According to DFT (LDA), NbFeSb (F-43m) has an E_form of -0.39 eV/atom.
According to DFT-PBE, Na3OI (Pm-3m) (-2.4% biaxial strain in the (001) plane) has a lowest ω_opt(Γ) (< 0 if imaginary) of 97.87 cm⁻¹, a mean electronic dielectric constant ε_∞ of 3.675, a n_avg (long-wavelength limit, mean over directions) of 1.917 and a linear birefringence (e-ray index minus o-ray index) of 0.013.
At the DFT-PBEsol level, MgLi7 (P-6m2, #187) (+0.8% (0001) biaxial strain) shows a N(E) within ~0.2 eV of E_F of 0.494 states/eV per atom.
According to DFT-r2SCAN, Mn7BaO12 (Im-3, #204) has a largest atomic spin magnetic moment of 3.890 μB.
According to DFT-PBE, ZnPtTi2 (P4/mmm, #123) has an E_form of -0.52 eV/atom.
At the DFT-r2SCAN level, MnZn2As2O9 (I4cm, #108) shows a total magnetic moment per atom of 0.21 μB per atom.
At the DFT-r2SCAN level, Mn2CoNi (Pmmm) (remark: doubtful: the average over energy may be far from the value at the Fermi level itself, and can even change the other way) shows a N(E) within ~0.4 eV of E_F of 0.805 states/eV per atom and a spin polarisation near the Fermi level of -43.49 %.
According to SevenNet-l3i5 (machine-learned potential), SnAuCu6 (P4/mmm, #123) (remark: without LO-TO splitting) has a highest Γ-point phonon frequency of 208 cm⁻¹.